{"compound": "initially adsorbate-free Mo(110) slab with S added at an areal density of 3.6 nm⁻²", "system": "recoil ejection of Mo from the surface, kick along the outward normal to the Mo atom, which has 10 Mo-Mo and 1 Mo-S bonds to the surface and lies 1.68 Å below the highest atom, 0.84 nm² cell at 0 K", "method": "r2SCAN molecular dynamics", "remark": "not checked against measurements", "outward kinetic energy left to the Mo once it has escaped (estimated after a recoil of 8.081 eV) [eV]": 0.36, "outward kinetic energy left to the Mo once it has escaped (estimated after a recoil of 10.7 eV) [eV]": 3.00}